1. ScTi14Re5OsB18 (space group Amm2): r²SCAN cell volume per atom 10.6 Å^3/atom